| Crystal | Symmetry | Theory | Result |
|---|---|---|---|
| Ba₂CuO₄ | I4/mmm, tetragonal | r2SCAN | rms displacement at 298 K (Ba, c) 0.073 Å; rms displacement at 298 K (Ba, perpendicular to c) 0.085 Å; rms displacement at 298 K (Cu, c) 0.067 Å; rms displacement at 298 K (Cu, perpendicular to c) 0.075 Å; rms displacement at 298 K (O, c) 0.090 Å; rms displacement at 298 K (O, perpendicular to c) 0.105 Å |
| Cu₂MgSiTe₄ | I4̄2m, tetragonal | r²SCAN+rVV10 | rms displacement at 298 K (Te, c) 0.109 Å; rms displacement at 298 K (Te, perpendicular to c) 0.109 Å |